DFT results

| Compound | Symmetry | System | Functional | Energy of the spin-disordered state relative to the magnetically ordered state [meV per spin] | Ratio of spin-disordered to spin-ordered local moment magnitude [%] | Pressure change ΔP induced by magnetic disorder [GPa] |
|---|---|---|---|---|---|---|
| Fe3Co2 intermetallic | R-3m, rhombohedral | transition: Curie | DFT (PBE) | 239 | 84 | -3.1 |
| LaAc3Fe4O12 (lanthanum actinium iron oxide) | Pm, monoclinic | transition: Néel | DFT (r2SCAN) | 147 | 102 | 0.8 |